coincidence interface of Al3Sc(111) with Ti(0001), 1:4 lattice match, 0° rotation, strains of -1.6% and -1.6% in Ti by r²SCAN (remark: not checked against measurements; an idealized interface) => W_sep, cleavage plane in Al₃Sc behind its interfacial layer 2.60 J m⁻²
Al2La in Fd-3m, interstitial O by r²SCAN => ΔV_rel, 192-site supercell 9.2 Å3, minimum interatomic distance between the defect atom and Al 1.82 Å, Bader charge on the O point-defect atom -1.72 e